Simulation summary

At the PBEsol+U level, MgCr2O5 (Cmcm) shows a magnetic moment of 0.5 μ_B/atom.